DFT results

NdAg6Zn6 in Immm, (001) surface by r²SCAN → surface energy 1.08 J/m2
trechmannite (AgAsS₂), (101̄1) facet by r²SCAN+rVV10 → surface energy 0.33 J/m2
zinc tin bismuth antimonide (ZnSnBiSb) in No. 160, (101̄4) facet by RPBE → surface energy 0.27 J/m2
intermetallic Re₃Fe₁₃ in No. 38, (010) facet by r²SCAN → surface energy 2.74 J/m2
intermetallic Hf₆CoGa₂ in No. 189, (101̄0) facet by r²SCAN → surface energy 1.95 J/m2
intermetallic Ta₅W in No. 12, (201̄) facet by r²SCAN+rVV10 → surface energy 3.06 J/m2
intermetallic Co₇Pt₃ in No. 12, (510) facet by r²SCAN+rVV10 → surface energy 2.31 J/m2
Nd4Ti3SnO14 in R-3m, (11-20) surface by r²SCAN → surface energy 1.23 J/m2
praseodymium dodecaboride (PrB₁₂) in No. 225, (110) facet by r²SCAN → surface energy 2.69 J/m2
YSb₃Se₆ in No. 11, (100) facet by r²SCAN+rVV10 → surface energy 0.27 J/m2
iridium germanide (Ir₃Ge) in No. 140, (103) facet by r²SCAN → surface energy 2.37 J/m2
V6CrSi in Pm-3, (321) surface by r²SCAN → surface energy 2.71 J/m2
intermetallic LaNi₄Pt in No. 65, (110) facet by r²SCAN → surface energy 1.91 J/m2
MgBa₃Si₂O₈ in No. 15, (001) facet by r²SCAN → surface energy 0.90 J/m2
Ta₄H₃Se₂S₆ in No. 187, (0001) facet by r²SCAN → surface energy 0.04 J/m2
Cs3SnTe3 in C2/c, (010) surface by r²SCAN+rVV10 → surface energy 0.26 J/m2
calcium neodymium niobium oxide (Ca₂NdNbO₆) in No. 7, (111) facet by r²SCAN → surface energy 1.20 J/m2
lithium magnesium vanadium oxide (LiMgVO₄) in No. 63, (011) facet by r²SCAN → surface energy 0.83 J/m2
AlSbO₃ in No. 160, (112̄0) facet by LDA → surface energy 1.35 J/m2
tetragonal dimanganese boride, (111) facet by r²SCAN → surface energy 2.75 J/m2
C40 niobium disilicide in No. 180, (112̄1) facet by LDA → surface energy 2.28 J/m2
Na2SnSe3 in P21/c, (100) surface by r²SCAN+rVV10 → surface energy 0.25 J/m2
intermetallic ZrPdGa₂ in No. 62, (010) facet by r²SCAN → surface energy 1.66 J/m2
intermetallic Ce₂Ni₂Zn in No. 71, (011) facet by r²SCAN → surface energy 0.91 J/m2